DFT results

## VP₂O₆F₂ in P3̄, No. 147
rev-vdW-DF2 results
volume: 12.7 Å³/atom

## CdPd₇ in Fm3̄m, No. 225, (110)-plane biaxial strain: -2.4%
HSE06 results
volume: 15.1 Å³/atom